DFT results

Within r2SCAN meta-GGA, Ag4Hg2SeSI4 (space group Cm) is found to have a heat of formation of -0.37 eV per atom.
Within r2SCAN meta-GGA, MnAlB (space group C2/m) is found to have a heat of formation of -0.20 eV per atom.
Within GGA-PBEsol, perovskite GdInO3 is found to have a heat of formation of -2.56 eV per atom.
Fe2Al (space group I41/amd) was studied in HSE06 hybrid DFT (remark: doubtful: it includes the strain energy of another functional's geometry), where its heat of formation equals -0.12 eV per atom.
Within PET-MAD-S 1.6 (machine-learned potential), AgCuAl2Se4 (space group Amm2) is found to have a heat of formation of -0.71 eV per atom.
Bi5SbS4Te5 (space group P3m1) was studied in HSE06+D3(BJ), where its heat of formation equals -0.31 eV per atom.
Hf4Ta2NbC7 (space group C2/m) was studied in GGA-PBEsol, where its heat of formation equals -0.91 eV per atom.
Ti4Co2Al5 (space group P2/m) was studied in MS-PBEl, where its heat of formation equals -0.43 eV per atom.
Within DFT-LDA, Co2Ni3Al3 (space group Amm2) (remark: doubtful: it includes the strain energy of another functional's geometry) is found to have a heat of formation of -0.49 eV per atom.
CaCuBi (space group P-62m) was studied in HSE06 hybrid DFT (remark: doubtful: it includes the strain energy of another functional's geometry), where its heat of formation equals -0.56 eV per atom.
RhCo3Pt (space group R3m) was studied in r2SCAN meta-GGA, where its heat of formation equals 0.02 eV per atom.
Within vdW-DF-cx, Nb5C2 (space group C2/c) (remark: doubtful: it includes the strain energy of another functional's geometry) is found to have a heat of formation of -0.40 eV per atom.
Y3Au2Al3 (space group P-62m) was studied in HSE06 hybrid DFT (remark: doubtful: it includes the strain energy of another functional's geometry), where its heat of formation equals -0.67 eV per atom.
Within HSE06 hybrid DFT, Mg6Y6PdPtAg2Al2 (space group P-6) (remark: doubtful: it includes the strain energy of another functional's geometry) is found to have a heat of formation of -0.55 eV per atom.
Within r²SCAN+D3(BJ), CaGa2Sn (space group Pnma) is found to have a heat of formation of -0.41 eV per atom.
Within PET-OMat-S (machine-learned potential), MgPb2SnSe2S2 (space group P21/m) is found to have a heat of formation of -0.68 eV per atom.